Calculated properties

When fluorine diffusion in bulk face-centered cubic aluminum is calculated with PBEsol (remark: the same calculation in r2SCAN missed its lab check), the migration barrier of the pair of substitutional F and a vacancy on Al sites is 0.84 eV and the migration barrier of the interstitial F is 0.49 eV.